Compound	System	Method	Remark	Electric quadrupole coupling constant C_Q of the O-17 nucleus [MHz]	Quadrupole asymmetry parameter η
amorphous InGaZnO$_4$ (a-InGaZnO$_4$)	O atom (bonded to 2 In and 2 Zn; 3.87 Å from the defect) at an O vacancy holding one H (charge -1; as H on metal; the missing O was bonded to 1 In, 1 Ga and 1 Zn; nearest metals In at 1.9 Å, Ga at 2.1 Å, Zn at 2.1 Å, Ga at 2.8 Å and Ga at 3.2 Å)	r2SCAN	such values missed their lab check; a learned potential made the glass; it may ionize in a larger cell; metals trap two of the electrons, and in HSE06 such forms are almost never as stable as charge +1	-1.86	0.58